Calculated properties

When the reaction O-H* + O-BCl2* → (O)2BCl* + HCl (later ligand exchange; following O-H* + BCl3 → O-BCl2* + HCl; the grafted B is bonded to one O of the surface) on OH-terminated α-cristobalite SiO2(101), 4.9 single SiOH/nm² (1.63 nm² cell) is calculated with RPBE//r²SCAN+rVV10 (remark: r2SCAN+rVV10 missed its lab check on barriers), the ΔE‡ is 1.11 eV and the reverse barrier height with respect to the products in their adsorbed state is 0.91 eV.
We ran r²SCAN+rVV10 on the reaction [C2H3O2]* + Hf(NEtMe)4 → NEtMe* + [C2H3O2]Hf(NEtMe)3 (Hf(NEtMe)4 = tetrakis(ethylmethylamido)hafnium) at a full inhibitor layer of acetic acid (bound by AcOH + NH2* → C2H3O2* + NH3; 4.3 per nm²) on amorphous Si3N4 with 4.3 NH2 and 4.3 NH per nm² (1.16 nm² cell) (remark: not checked against measurements; crowded by its periodic images; from a constrained structure, not a true saddle; its edge-sharing tetrahedra may be unusually reactive; one patch of a glass that a learned potential made; the slab has a lower form) and found that its activation energy Ea referenced to the adsorbed state is 2.59 eV.
We ran rev-vdW-DF2//r²SCAN+rVV10 on the reaction GeH3Cl(g) → GeH3* + Cl* (dissociative adsorption) at two bonded surface atoms (bare Si and bare Si) on H-terminated Si(110) except at the reaction site (1.25 nm² cell) (remark: r2SCAN+rVV10 missed its lab check on barriers) and found that its Ea (relative to the adsorbed state) is 0.08 eV, its transition-state energy relative to the separated reactants is -0.42 eV, its activation energy for the back reaction is 2.16 eV and its overall energy barrier (largest rise from any state to a later one) is 0.08 eV.
We ran optB88-vdW//r²SCAN+rVV10 on the reaction [C6H6N]* + Mo(C6H6)2 → [C6H6N]Mo(C6H6)* + C6H6 at a full inhibitor layer of aniline (bound by aniline → C6H6N* + ½ H2; 4.5 per nm²), less one molecule per cell, on bare TiN(100) (1.78 nm² cell) (remark: not checked against measurements; an unconfirmed saddle; other bonds change too) and found that its activation energy Ea referenced to the adsorbed state is 1.96 eV.
We ran rev-vdW-DF2//r²SCAN+rVV10 on the reaction Ru(CO)3(tmm·H)* + H2 → Ru(CO)2(tmm·H)(H2)* + CO on non-crystalline Ta2O5 with 4.7 OH groups per square nanometre and Ru(CO)3(tmm·H) grafted onto O by reaction of Ru(tmm)(CO)3 with a surface O-H group (1.27 nm² cell) (remark: not checked against measurements; a lower path may exist; one patch of a glass that a learned potential made; the slab has a lower form) and found that its activation energy Ea referenced to the adsorbed state is 1.32 eV and its transition-state energy relative to the separated reactants is 1.06 eV.
We ran HSE06-D3(BJ)//r²SCAN+rVV10 on the reaction H* + H* → H2(g) (recombinative desorption) at the two atoms of one dimer (Si-H and Si-H) on otherwise clean Si(001)-2×1, with one Sn atom just under the site (2.36 nm² cell) (remark: r2SCAN+rVV10 missed its lab check on barriers) and found that its ΔE‡ is 2.44 eV and its reverse barrier height with respect to the products in their adsorbed state is 0.52 eV.
When the reaction C4H10O3P* → C4H9* + HO3P* at a full inhibitor layer of butylphosphonic acid (bound by BuPO3H2 → PC4H10O3* + ½ H2; 5.4 per nm²) on bare copper(111) (1.48 nm² cell) is calculated with optB88-vdW//r²SCAN+rVV10 (remark: r2SCAN+rVV10 missed its lab check on layers' densities and losses; a higher saddle may lie on the way; a surface atom is also pulled from its site; other bonds change too), the energy barrier to reaction is 2.66 eV.
When the etch step *PtCl3 + *Cl → PtCl4(g) (the Pt is an adatom, and takes Cl from the terrace) on Pt(111) with 0.9×10¹⁴ Cl/cm² on its terrace (1.07 nm² cell) is calculated with r²SCAN+rVV10 (remark: not checked against measurements; its electronic state is in doubt), the kinetic barrier is 0.56 eV and the energy barrier of the back reaction from the adsorbed products is 0.48 eV.
When the reaction Mg(C5H5)2(g) → MgC5H5* + C5H5* (dissociative adsorption; MgC5H5 goes to the P atom and C5H5 to the Ga atom) at two bonded surface atoms (bare Ga and bare P) on clean GaP(110) surface (1.25 nm² cell) is calculated with HSE06-D3(BJ)//r²SCAN+rVV10 (remark: r2SCAN+rVV10 missed its lab check on barriers; the saddle covers only part of the step), the Ea (relative to the adsorbed state) is 1.30 eV, the transition-state energy relative to the separated reactants is -0.21 eV, the activation energy for the back reaction is 0.82 eV and the overall energy barrier (largest rise from any state to a later one) is 1.30 eV.
When the etch step *Al + *OH + HBr(g) → *Al-Br + H2O(g) (HBr turning OH into H2O) on AlN(10-10) facet whose top Al atoms each carry one OH and whose top N atoms each carry one H (0.93 nm² cell) is calculated with rev-vdW-DF2//r²SCAN+rVV10 (remark: not checked against measurements; a barrierless path may exist; a higher saddle may lie on the way; the saddle covers only a later part of the step; the surface is metastable, as it has a lower form), the activation energy relative to the start of the reaction path is 0.74 eV and the transition-state energy relative to the separated reactants is -0.05 eV.
When the reaction phenol → C6H5O* + H* (by C-H scission) on bare ruthenium(0001) (1.01 nm² cell) is calculated with rev-vdW-DF2//r²SCAN+rVV10 (remark: r2SCAN+rVV10 missed its lab check on barriers), the activation energy Ea referenced to the adsorbed state is 0.83 eV and the transition-state energy relative to the separated reactants is -1.65 eV.
When the etch step *AgBr + *Br → AgBr2(g) (the Ag is an adatom, and takes Br from the terrace) on Ag(111) with 0.9×10¹⁴ Br/cm² on its terrace (1.15 nm² cell) is calculated with RPBE//r²SCAN+rVV10 (remark: not checked against measurements), the kinetic barrier is 0.07 eV and the energy barrier of the back reaction from the adsorbed products is 0.06 eV.
We ran RPBE//r²SCAN+rVV10 on the reaction H* + H* → H2(g) (recombinative desorption) at two bonded surface atoms (Ge-H and Ge-H) on H-covered Si(110) (1.25 nm² cell) (remark: r2SCAN+rVV10 missed its lab check on barriers; a higher saddle may lie on the way; other bonds change too; the surface rearranged as it relaxed) and found that its ΔE‡ is 2.28 eV and its reverse barrier height with respect to the products in their adsorbed state is 1.21 eV.
We ran HSE06-D3(BJ)//r²SCAN+rVV10 on the reaction H* + H* → H2(g) (recombinative desorption) at two top atoms that surface each other across a trough (Ge-H and Sn-H) on Ge(110) surface covered with adsorbed hydrogen (1.36 nm² cell) (remark: r2SCAN+rVV10 missed its lab check on barriers) and found that its ΔE‡ is 1.39 eV, its reverse barrier height with respect to the products in their adsorbed state is 0.04 eV and its overall kinetic barrier for reaction and desorption (largest cumulative climb between any state and a later one) is 1.44 eV.
We ran PBE0-D3(BJ) on r²SCAN+rVV10 geometries on the reaction Si-H + NH3 → Si-NH2 + H2 of one molecule with one Si-H bond in amorphous Si40C44H60 (SiC:H, [H] = 42 at.%) (at one 1.5 Å bond picked for a low product, with the attacked Si bonded to 1 H and 3 C, and the leaving H to 1 Si) (remark: barely checked against measurements; the glass is a bond-switching model; other bonds change too; probably about 0.2 eV too low, to judge by coupled cluster on molecules; includes the molecule's move from another atom, where it may react more easily) and found that its Ea (from the molecule's lowest state next to the bond) is 1.09 eV.
We ran rev-vdW-DF2//r²SCAN+rVV10 on the reaction O-H* + SiMe2(NMe2)2 → O-SiMe2(NMe2)* + HNMe2 (first ligand exchange) on hydroxyl-terminated α-Al2O3(0001), 15.3 bridging OH per nm² (1.37 nm² cell) (remark: r2SCAN+rVV10 missed its lab check on barriers) and found that its Ea (relative to the adsorbed state) is 1.85 eV, its transition-state energy relative to the separated reactants is 1.12 eV, its reverse barrier height with respect to the products in their adsorbed state is 2.40 eV and its overall kinetic barrier for reaction and desorption (largest cumulative climb between any state and a later one) is 1.85 eV.
We ran r²SCAN+rVV10 on the reaction O-H* + MoO2Cl2 → O-MoO2Cl* + HCl on HfO2(-111) (monoclinic, hydroxylated, terminal OH 2.3/nm², bridging OH 2.3/nm²) (1.31 nm² cell) (remark: this method missed its lab check on barriers; a lower path may exist) and found that its activation energy Ea referenced to the adsorbed state is 0.40 eV and its transition-state energy relative to the separated reactants is -2.00 eV.
When the reaction GeH4(g) + Cl* → H* + GeH3Cl(g) (exchange with a surface group; the two bonds swap partners) at a surface Si atom on Cl-covered Si(001)-(2×1) whose reaction site has one P atom directly underneath (2.36 nm² cell) is calculated with RPBE//r²SCAN+rVV10 (remark: not checked against measurements; a lower path may exist), the Ea (relative to the adsorbed state) is 1.88 eV, the transition-state energy relative to the separated reactants is 1.96 eV and the reverse barrier height with respect to the products in their adsorbed state is 0.83 eV.
When the reaction Si-O + H2O → Si-OH + H-O of one molecule with one Si-O bond in Zn2SiO4 glass (at one 1.62 Å bond picked for a low transition state, with the attacked Si bonded to 4 O, and the leaving O to 1 Si and 2 Zn at angles of 95° and 142° to the bond) is calculated with r²SCAN on r²SCAN+rVV10 geometries (remark: barely checked against measurements; a learned potential made the glass; other bonds change too; probably about 0.2 eV too low, to judge by coupled cluster on molecules; the search is unsure in glasses with a metal; includes the molecule's move from another atom, where it may react more easily; the attacked bond doesn't fully break), the Ea (from the molecule's lowest state next to the bond) is 0.66 eV.
When the reaction Cl* + H* → HCl(g) (recombinative desorption) at neighbouring atoms of two dimers in one row (Ge-Cl and Ge-H) on otherwise clean Ge(001)-2×1 with one As atom as the first atom's dimer partner (2.56 nm² cell) is calculated with r²SCAN+rVV10 (remark: this method missed its lab check on barriers; no saddle was found), the ΔE‡ is 2.05 eV.
We ran r²SCAN+rVV10 on the reaction Ru(PhEt)(Et-chd) → C16H21Ru* + H* (by C-H scission; Ru(PhEt)(Et-chd) = (1-ethyl-1,4-cyclohexadiene)(ethylbenzene)ruthenium) on bare molybdenum(110) (1.12 nm² cell) (remark: this method missed its lab check on barriers; crowded by its periodic images; the adsorbed molecule has a nearly broken bond) and found that its activation energy Ea referenced to the adsorbed state is 0.43 eV.
We ran RPBE//r²SCAN+rVV10 on the reaction C2H2(g) → C2H2* (addition to dangling bonds; one C atom bonds to the bare site) at a bare Si atom on 4H-SiC(0001) with all other sites capped by H (a neighbouring Si bears H, 0.98 nm² cell) (remark: r2SCAN+rVV10 missed its lab check on barriers) and found that its Ea (relative to the adsorbed state) is 0.20 eV, its transition-state energy relative to the separated reactants is 0.28 eV, its activation energy for the back reaction is 0.87 eV and its overall energy barrier (largest rise from any state to a later one) is 0.28 eV.
We ran r²SCAN+rVV10 on the etch step *AlI2 + *I → AlI3(g) (the Al is an adatom, and takes I from the terrace) on Al(111) with 0.9×10¹⁴ I/cm² on its terrace (1.10 nm² cell) (remark: not checked against measurements; a higher saddle may lie on the way) and found that its kinetic barrier is 0.03 eV, its energy barrier of the back reaction from the adsorbed products is 0.27 eV and its overall barrier height with desorption, max(Ej − Ei) for state j after state i is 1.72 eV.
We ran rev-vdW-DF2 on r²SCAN+rVV10 geometries on the reaction Si-CH3 + HCl → Si-Cl + CH4 of one molecule with one Si-CH3 bond in Si27C18O45H54 model of porous organosilicate glass (SiCOH) with two methyls for every three silicon atoms (at the bond with the lowest transition state found) (remark: barely checked against measurements; the glass is a bond-switching model; probably about 0.2 eV too low, to judge by coupled cluster on molecules) and found that its Ea (from the molecule's lowest state next to the bond) is 1.86 eV.
We ran RPBE//r²SCAN+rVV10 on the reaction O-H* + MoO2Cl2 → O-MoO2Cl* + HCl (first ligand exchange) on hydroxylated monoclinic ZrO2(001), with 7.5 bridging OH per nm² (1.07 nm² cell) (remark: r2SCAN+rVV10 missed its lab check on barriers) and found that its Ea (relative to the adsorbed state) is 1.32 eV, its transition-state energy relative to the separated reactants is 1.10 eV and its activation energy of the reverse reaction starting from an intermediate is 1.08 eV.
We ran HSE06-D3(BJ)//r²SCAN+rVV10 on the reaction O-H* + HfCp(NMe2)3 → O-Hf(C5H5)(NMe2)2* + HNMe2 (HfCp(NMe2)3 = (cyclopentadienyl)tris(dimethylamido)hafnium) on Cu2O(100) with 5.6 bridging OH per nm² (a model of copper's native oxide) (1.43 nm² cell) (remark: r2SCAN+rVV10 missed its lab check on barriers) and found that its activation energy Ea referenced to the adsorbed state is 0.27 eV and its transition-state energy relative to the separated reactants is -1.07 eV.
We ran r²SCAN on r²SCAN+rVV10 geometries on the reaction Si-O + H2O → Si-OH + H-O of one molecule with one Si-O bond in CaMgSi2O6 glass (at one 1.91 Å bond picked for a low product, with the attacked Si bonded to 5 O, and the leaving O to 2 Si and 1 Mg at angles of 93° and 138° to the bond) (remark: barely checked against measurements; a learned potential made the glass; other bonds change too; probably about 0.2 eV too low, to judge by coupled cluster on molecules; the search is unsure in glasses with a metal; the highest of 2 saddles; includes the molecule's move from another atom, where it may react more easily) and found that its Ea (from the molecule's lowest state next to the bond) is 1.01 eV.